According to HSE06, a Hf_Ge center in zinc blende GeSi in F-43m (ordered model, neutral, Hf relaxed off the site) (remark: from a small supercell, whose images affect the defect strongly) has a distance from Hf to Si (the 3 nearest Si among the neighbors of Hf and of its starting site) of 2.52 Å, a stretching force constant between Hf and Si (the 3 nearest Si among the neighbors of Hf and of its starting site) of 10.6 eV/Å², a distance from Hf to Si (the 4th nearest Si among the neighbors of Hf and of its starting site) of 2.81 Å and a stretching force constant between Hf and Si (the 4th nearest Si among the neighbors of Hf and of its starting site) of 4.2 eV/Å².